DFT results

formula, symmetry, system, functional, result
triclinic Li4Mo5O17, P-1, -, DFT (r2SCAN), volume 12.0 Å³ per atom
orthorhombic BaGa2Sn4, Cmmm, -, DFT (r2SCAN), volume 27.7 Å³ per atom
orthorhombic FrCoFeF6, Imma, -, r2SCAN+U, hole mass (along a) 6.1 m_e; hole mass (along c) 17 m_e; hole mass (along b) 29 m_e
cubic TaNbMo2, F-43m, -, DFT (r2SCAN), states at the Fermi level 0.64 per eV per atom
orthorhombic Ba2HfF8, Pnma, -, DFT (r2SCAN), elastic constant (C44) 33.3 GPa; elastic constant (C55) 24.5 GPa; elastic constant (C66) 26.0 GPa
monoclinic Na2CeSnCl8, P2/m, 119Sn Mössbauer spectrum, r2SCAN+rVV10, isomer shift against CaSnO3 or SnO2 (Sn) 3.13 mm/s; quadrupole splitting (Sn) 0.86 mm/s; field gradient Vzz (Sn) -10.3 ×10²¹ V/m²; field gradient's asymmetry (Sn) 0.30
triclinic Ge13Si16P3, P1, -, DFT (r2SCAN), "electrons per atom (filled shells, P 3p) 3.5; band centre from the Fermi level (filled shells, P 3p) -5.68 eV"
monoclinic La4Al13, C2/m, -, DFT (r2SCAN), elastic constant (C44) 62.9 GPa; elastic constant (C55) 17.2 GPa; elastic constant (C66) 44.4 GPa; elastic constant (C15) -7.7 GPa; elastic constant (C25) 0.5 GPa; elastic constant (C35) 7.9 GPa
rhombohedral LaIClF, R3m, -, r2SCAN + SOC, r2SCAN gap with the coupling 2.98 eV
C5H3Cl2HgI2N, C2/c, -, r2SCAN+rVV10, calculated band gap 2.44 eV
tetragonal TiRh5P, P4/mmm, -, DFT (r2SCAN), reflectance (450 nm) 63 %; reflectance (550 nm) 55 %; reflectance (633 nm) 54 %; reflectance (650 nm) 55 %
rhombohedral Cs4LaPm3Se8, R-3m, -, r2SCAN+rVV10, nearest neighbours (Pm–Se) 2.96 Å; nearest neighbours (La–Se) 3.01 Å; nearest neighbours (Cs–Se) 3.56 Å
perovskite HoMnO3, -, -, r2SCAN+U, Curie temperature without 4f moments 93 K; mean field temperature without 4f moments 148 K; Curie Weiss temperature without 4f moments 148 K; magnon bandwidth 40 meV; spin wave stiffness 33 meV Å²; exchange stiffness 0.96 pJ/m
monoclinic NpI2Br, C2/m, -, hybrid DFT (HSE06), calculated least direct gap 2.63 eV
cubic MgCu4In, F-43m, -, DFT (r2SCAN), "electrons per atom (filled shells, Cu 3d) 9.8; band centre from the Fermi level (filled shells, Cu 3d) -3.01 eV; electrons per atom (filled shells, In 5s) 1.4; band centre from the Fermi level (filled shells, In 5s) -5.93 eV; electrons per atom (filled shells, In 5p) 3.1; band centre from the Fermi level (filled shells, In 5p) -3.26 eV"
Ti5Ge3C, P63/mcm, -, DFT (r2SCAN), calculated band gap 0.00 eV